r2SCAN meta-GGA run on bcc W Σ5 (210)[001] symmetrical tilt grain boundary containing Ru, boundary loaded with 1.11 solute atoms per nm² (remark: this method missed its lab check) finished: segregation energy at the most stable site, relative to the most stable site in bulk W (negative = bound) = -1.47 eV